[r²SCAN] SmZn2 (Imma): superconducting transition temperature for μ* = 0.10 without 4f moments = 4.0 K, superconducting transition temperature for μ* = 0.16 without 4f moments = 2.1 K
[r²SCAN] DyRu2Si2 (I4/mmm): superconducting transition temperature for μ* = 0.10 without 4f moments = 0.00 K, superconducting transition temperature for μ* = 0.16 without 4f moments = 0.00 K
[r²SCAN] TbNi4B (P6/mmm): superconducting transition temperature for μ* = 0.10 without 4f moments = 0.00 K, superconducting transition temperature for μ* = 0.16 without 4f moments = 0.00 K
[r²SCAN] Nd3Pt2 (R-3): superconducting transition temperature for μ* = 0.10 without 4f moments = 3.7 K, superconducting transition temperature for μ* = 0.16 without 4f moments = 2.1 K
[r²SCAN] DyCuAl (P-62m): superconducting transition temperature for μ* = 0.10 without 4f moments = 0.99 K, superconducting transition temperature for μ* = 0.16 without 4f moments = 0.21 K
[r²SCAN] ErNi2Ge2 (I4/mmm): superconducting transition temperature for μ* = 0.10 without 4f moments = 1.1 K, superconducting transition temperature for μ* = 0.16 without 4f moments = 0.28 K
[r²SCAN] Dy2Al3Si2 (C2/m): superconducting transition temperature for μ* = 0.10 without 4f moments = 0.00 K, superconducting transition temperature for μ* = 0.16 without 4f moments = 0.00 K
[r²SCAN] PrRu2Ge2 (I4/mmm): superconducting transition temperature for μ* = 0.10 without 4f moments = 0.00 K, superconducting transition temperature for μ* = 0.16 without 4f moments = 0.00 K
[r²SCAN] ErCoC2 (Amm2): superconducting transition temperature for μ* = 0.10 without 4f moments = 0.00 K, superconducting transition temperature for μ* = 0.16 without 4f moments = 0.00 K
[r²SCAN] PrRh3B2 (P6/mmm): superconducting transition temperature for μ* = 0.10 without 4f moments = 8.2 K, superconducting transition temperature for μ* = 0.16 without 4f moments = 5.0 K
[r²SCAN] DyRuAsO (P4/nmm): superconducting transition temperature for μ* = 0.10 without 4f moments = 0.00 K, superconducting transition temperature for μ* = 0.16 without 4f moments = 0.00 K
[r²SCAN] ErNiGa4 (Cmcm): superconducting transition temperature for μ* = 0.10 without 4f moments = 1.2 K, superconducting transition temperature for μ* = 0.16 without 4f moments = 0.29 K
[r²SCAN] Dy3Cu4Ge4 (Immm): superconducting transition temperature for μ* = 0.10 without 4f moments = 0.00 K, superconducting transition temperature for μ* = 0.16 without 4f moments = 0.00 K